Computed values

## orthorhombic TaSb<sub>2</sub>BiO<sub>10</sub> (#38), fixed TaSb<sub>2</sub>VO<sub>10</sub> cell
PBEsol results
average nearest-neighbor distance: 1.895 Å
mean Bi-site bond distance (CN = 5): 2.017 Å

## tetragonal Sr<sub>2</sub>AlNbO<sub>6</sub> (#123), fixed Sr<sub>2</sub>RuNbO<sub>6</sub> cell
PBE results
average nearest-neighbor distance: 2.132 Å
mean Al-site bond distance (CN = 6): 2.013 Å

## cubic Ti<sub>4</sub>C<sub>3</sub>N (#221), +1.6% (001) biaxial strain, out-of-plane dimension fixed
PBEsol results
average nearest-neighbor distance: 2.135 Å
minimum first-shell coordination distance d<sub>min</sub> of N: 2.135 Å
longest center-to-vertex distance in the N coordination polyhedron: 2.170 Å

## hexagonal PtSTe (#187), fixed TaSTe cell
PBE+D3(BJ) results
average nearest-neighbor distance: 2.597 Å
mean Pt-site bond distance (CN = 6): 2.597 Å

## rhombohedral Ga<sub>2</sub>S<sub>3</sub> (#167), +3.6% (0001) biaxial strain, out-of-plane dimension fixed
PBE results
average nearest-neighbor distance: 2.486 Å
minimum first-shell coordination distance d<sub>min</sub> of Ga: 2.486 Å
longest center-to-vertex distance in the Ga coordination polyhedron: 2.615 Å

## orthorhombic MoIr<sub>2</sub>B<sub>4</sub> (#71), fixed MoCo<sub>2</sub>B<sub>4</sub> cell
PBE results
average nearest-neighbor distance: 1.921 Å
mean Ir-site bond distance (CN = 7): 2.171 Å

## cubic Ca<sub>3</sub>SnS (#221), fixed Ca<sub>3</sub>GeS cell
PBE results
average nearest-neighbor distance: 2.848 Å
mean Sn-site bond distance (CN = 12): 3.720 Å

## orthorhombic Pd<sub>3</sub>Ag<sub>3</sub>Sn<sub>2</sub> (#25), +4.5% [010]/[100] shear strain
PBE results
average nearest-neighbor distance: 2.830 Å
minimum first-shell coordination distance d<sub>min</sub> of Ag: 2.837 Å
longest center-to-vertex distance in the Ag coordination polyhedron: 3.051 Å

## cubic Ba<sub>2</sub>Si (#225), +1.5% (001) biaxial strain, out-of-plane dimension fixed
PBEsol results
average nearest-neighbor distance: 3.426 Å
minimum first-shell coordination distance d<sub>min</sub> of Ba: 3.426 Å
longest center-to-vertex distance in the Ba coordination polyhedron: 3.426 Å

## orthorhombic Sn<sub>7</sub>Si<sub>3</sub> (#44), +2% (001) biaxial strain, out-of-plane dimension fixed
PBEsol results
average nearest-neighbor distance: 2.790 Å
minimum first-shell coordination distance d<sub>min</sub> of Sn: 2.731 Å
longest center-to-vertex distance in the Sn coordination polyhedron: 3.214 Å

## cubic Ta<sub>3</sub>Si (#223), fixed Mo<sub>3</sub>Si cell
PBEsol results
average nearest-neighbor distance: 2.502 Å
mean Ta-site bond distance (CN = 14): 2.824 Å

## monoclinic PtPd<sub>3</sub>Ge<sub>2</sub>Si<sub>2</sub> (#6), +2.25% [100]/[010] shear strain
PBEsol results
average nearest-neighbor distance: 2.447 Å
minimum first-shell coordination distance d<sub>min</sub> of Ge: 2.471 Å
longest center-to-vertex distance in the Ge coordination polyhedron: 2.916 Å

## orthorhombic SrZrO<sub>3</sub> (#74), fixed SrRuO<sub>3</sub> cell
PBE results
average nearest-neighbor distance: 2.098 Å
mean Zr-site bond distance (CN = 6): 2.034 Å

## AgV2Sb3 (P-4m2), on the lattice of AgHf2Sb3
PBEsol results
average nearest-neighbor distance: 2.899 Å
mean V-site bond distance (CN = 9): 2.985 Å

## NbS<sub>2</sub>, nanosheet
PBE results
average nearest-neighbor distance: 2.483 Å
out-of-plane distance between the outermost atoms: 3.077 Å
a-axis length: 3.375 Å
mean Nb-site bond distance (CN = 6): 2.483 Å

## trigonal GaAlNAs (#156), fixed GaAlNP cell
PBEsol results
average nearest-neighbor distance: 2.046 Å
mean As-site bond distance (CN = 4): 2.315 Å

## Rb2WCl6 (Fm-3m), on the lattice of Rb2WBr6
PBE results
average nearest-neighbor distance: 2.708 Å
average first-shell bond length around the Cl site: 2.394 Å

## rhombohedral TaNbC<sub>2</sub> (#166), -1.5% (0001) biaxial strain, out-of-plane dimension fixed
LDA results
average nearest-neighbor distance: 2.188 Å
minimum first-shell coordination distance d<sub>min</sub> of Ta: 2.184 Å
longest center-to-vertex distance in the Ta coordination polyhedron: 2.184 Å

## monoclinic HfTi<sub>3</sub>Si<sub>2</sub>Ge<sub>2</sub> (#6), +2% strain along the [100] axis, no transverse cell relaxation
PBEsol results
average nearest-neighbor distance: 2.556 Å
minimum first-shell coordination distance d<sub>min</sub> of Ti: 2.556 Å
longest center-to-vertex distance in the Ti coordination polyhedron: 2.951 Å

## orthorhombic Ba<sub>3</sub>Al<sub>2</sub>Pb<sub>2</sub> (#71), fixed Ba<sub>3</sub>Al<sub>2</sub>Sn<sub>2</sub> cell
r2SCAN results
average nearest-neighbor distance: 3.090 Å
mean Pb-site bond distance (CN = 2): 2.804 Å

## ScBiTa<sub>2</sub>O<sub>4</sub>S<sub>4</sub>, nanosheet
PBEsol results
average nearest-neighbor distance: 2.177 Å
out-of-plane distance between the outermost atoms: 2.643 Å
a-axis length: 6.786 Å
unit cell dimension b: 12.96 Å
mean Sc-site bond distance (CN = 3): 2.163 Å

## LuBa2Cu3O6 (P4/mmm), +2% biaxial strain in the (110) plane, other dimensions held
r2SCAN results
average nearest-neighbor distance: 2.079 Å
minimum first-shell coordination distance d<sub>min</sub> of Cu: 1.802 Å
longest center-to-vertex distance in the Cu coordination polyhedron: 1.936 Å

## trigonal MgZnO<sub>2</sub> (#156), +1% (0001) biaxial strain, out-of-plane dimension fixed
PBE results
average nearest-neighbor distance: 2.010 Å
minimum first-shell coordination distance d<sub>min</sub> of Zn: 2.016 Å
longest center-to-vertex distance in the Zn coordination polyhedron: 2.033 Å

## CdCu (Amm2)
PBEsol results
remark: doubtful
average nearest-neighbor distance: 2.665 Å
a-axis length: 2.813 Å
unit cell dimension b: 2.850 Å
mean Cd-site bond distance (CN = 10): 2.763 Å